First-principles data

We ran r2SCAN meta-GGA on Zn3MoO6 in R3 (-1% (0001) biaxial strain) and found that its static dielectric constant is 26.3.
When Na2TlBiIBr5 in P1 is calculated with r2SCAN meta-GGA, the static dielectric constant is 12.0.
When PoAlGaS4 in I-4 is calculated with DFT (PBEsol), the static dielectric constant is 12.9.
We ran r2SCAN meta-GGA on SnGe2SiS8 in P-4 and found that its static dielectric constant is 8.1.
When BaCaBi2O4I2 in Amm2 (+3% (001) biaxial strain) is calculated with r2SCAN meta-GGA, the static dielectric constant is 17.5.
We ran DFT (PBEsol) on NaGaSiO4 in I-4 and found that its static dielectric constant is 6.1.
When Na2InSbI6 in R3 is calculated with r2SCAN meta-GGA, the static dielectric constant is 23.9.
We ran DFT (PBEsol) on Rb2CaThO4 in P2/m and found that its static dielectric constant is 14.3.